r2SCAN+rVV10//rev-vdW-DF2 predicts that IrF6 adsorbed on CH3-precovered Ir(211) with 6.4 CH3 per nm² (cell cross-section 1.09 nm^2) (remark: the same calculation in rev-vdW-DF2 missed its lab check on clean surfaces) has a binding energy to the surface (negative if bound) of -2.98 eV.
HSE06-D3//r2SCAN+rVV10 predicts that AlEt3 adsorbed on bare bixbyite Y2O3(111) (associative (non-dissociative) adsorption at 0.52 nm⁻²) (remark: not checked against measurements; counts from the monomer, though the vapour can be largely dimers) has a ΔE_ads (negative means binding) of -3.53 eV.